| compound | space group | case | experiment | theory | remark | result |
|---|---|---|---|---|---|---|
| chalcopyrite copper indium ditelluride(110) | - | 4.5 Å thick film | - | DFT (PBEsol) | - | electron affinity (EA) 3.97 eV |
| thallium bismuth ditelluride(101̄0) | R3̄m | 5.3 Å thick film | - | HSE03 | - | valence band maximum below the vacuum level 4.91 eV |
| Mo₄S₃Se₅ | P3m1 | - | - | HSE06 hybrid DFT | - | computed largest energy gap near the Fermi level 0.822 eV; computed gap between the highest occupied and lowest unoccupied levels 0.822 eV |
| Ir₃Co | Imm2 | - | - | DFT (PBE) | - | net magnetic moment μ 0.68 Bohr magnetons per atom |
| hafnium trisulphide | P2₁/m | ultrathin sheet, 1L | - | PBE+D3(BJ) | - | harmonic mean of the directional hole effective masses 0.475 m₀ |
| YTaO4 | F222 | - | YTaO4 (phase not stated): optical gap 5.1 eV (absorbance spectrum) | HSE06@PBE | - | computed energy gap 4.33 eV |
| MoTiNb₂S₈ | Pm | - | - | DFT-LDA | - | mean density of states in a window of roughly ±0.4 eV centred on EF 0.581 states/eV per atom |
| hafnium(IV) silicate | Cmmm | - | HfSiO4 (phase not stated): electronic permittivity 3.8 | DFT (PBE) | - | average electronic part of the relative permittivity 4.292; long-wavelength refractive index n∞ averaged over polarisation directions 2.072 |
| TiTaC | Imma | - | - | DFT (PBE) | doubtful: it includes the strain energy of another functional's geometry | ΔEf -0.63 eV per atom |
| TiHgN₂ | P3m1 | - | - | SevenNet-0 (machine-learned potential) | - | ΔEf -0.32 eV per atom |
| nickel(II) chromate | C2/m | ultrathin sheet, 2-layer slab | - | PBE+D3(BJ) | - | average nearest-neighbor distance 1.898 angstrom; vertical height h between the lowest and highest atoms 6.421 angstrom; average interlayer distance d 4.514 angstrom |
| W₃In | Fm3̄m | - | - | PET-MAD-S 1.6 (machine-learned potential) | - | ΔEf 0.59 eV per atom |
| VWS₄ | P6̄m2 | Sb_V center, substitution level 1/4 | - | vdW-DF-C09 | doubtful: it includes the strain energy of another functional's geometry | substitutional energy 4.82 eV |
| Pd₅Ti₃ | P4/mmm | Li_Pd center (next to 5 Pd and 5 Ti), substitution level 1/20 | - | DFT (PBE) | - | mean density of states in a window of roughly ±0.4 eV centred on EF 0.812 states/eV per atom |
| CdPb₅Te₆ | C2/m | - | - | DFT (PBEsol) | - | average volume per atom 32.4 A^3/atom |
| B2 MgAu | Pm-3m | (110) surface, 16.1 Å film | - | DFT (PBE) | - | mean density of states in a window of roughly ±0.2 eV centred on EF 0.321 states/eV per atom |
| Ti | Fm-3m | (110) surface, 7.2 Å film | Ti (P63/mmc): mean surface energy 1.7 J/m² | DFT (PBEsol) | - | γ_surf 2.09 J/m² |
| In₂NAs | P3m1 | S_N center, substitution level 1/9 | - | r2SCAN meta-GGA | doubtful: it includes the strain energy of another functional's geometry | substitutional energy -2.33 eV |
| LiMgPdSn-type AlCoFeV | - | neutral Va_Co center, calculated in a cell of 32 atoms | - | DFT (PBEsol) | - | mean density of states in a window of roughly ±0.4 eV centred on EF 0.803 states/eV per atom; near-EF spin polarization 29.86 %; total magnetic moment per cell 4.605 Bohr magnetons; max. atomic spin moment ms 0.577 Bohr magnetons |
| HfGeTiSiO₈ | I4̄m2 | - | - | DFT (PBEsol) | doubtful: the cell and its end members may not have kept one structure | ΔE_mix vs. I4̄m2 HfGeSi₂O₈ and I4̄m2 HfGeTi₂O₈ 72.69 meV/atom |
| SnSiTe | P4/nmm | Se_Te center, substitution level 1/8 | - | rVV10 | - | mean density of states in a window of roughly ±0.4 eV centred on EF 0.464 states/eV per atom |
| Cd₃Se₂Te(101̄0) | P6₃mc | 7.6 Å thick film | - | DFT (PBEsol) | - | γ_surf 0.25 J/m² |
| bcc indium metal(001) | - | 9.5 Å thick film | In (I4/mmm): mean surface energy 0.674 J/m² (high temperature, near melting point) | r2SCAN meta-GGA | doubtful: it includes the strain energy of another functional's geometry | γ_surf 0.38 J/m² |
| SiGe₃N₄O₂ | P1 | - | - | DFT (PBEsol) | - | B0 88 GPa |